Simulation summary

We ran r2SCAN+U+rVV10 on Zn2FeOCl5 (Pmm2) and found that its energy of formation is -1.34 eV per atom.
When ZrNCl (R-3m) is calculated with r²SCAN, the energy of formation is -2.12 eV per atom.